Calculated properties

CoIrNbRu [Pmmm, #47], +1.6% biaxial strain in the (001) plane by MACE-MPA-0 (machine-learned potential) => energy difference ΔE with respect to the unstrained lattice 9.032 meV/atom, mean in-plane normal stress in the tension-positive convention 6.170 GPa